Calculated properties

crystal, space group, method, result
RbSc(SeO3)(SeO4), "R-3m, rhombohedral", r2SCAN with spin–orbit coupling, spin splitting of the valence band 0.00 meV; spin-splitting parameter α of the valence band 0.00 eV Å; conduction-band spin splitting Δc 0.00 meV; conduction-band spin-splitting coefficient α 0.00 eV Å
Fr2Mg3F8, C2/m, hybrid DFT (HSE06), calculated band gap 7.31 eV
C8H6Cl2CuN2, "C2/m, monoclinic", r2SCAN+rVV10, energy offset ΔE to the next same-spin valence band 0.00 eV
Mg2Ag5Zn, "Pbam, orthorhombic", DFT (r2SCAN), imaginary part of the dielectric constant due to interband transitions at 3 eV 6.4; imaginary part of the dielectric constant due to interband transitions at 5 eV 3.0